Computed values

According to r2SCAN, β-BaB4O7 has a computed E_g of 7.20 eV.
According to r2SCAN+U, CaCoO2 (P-42_1m) has a computed E_g of 2.76 eV.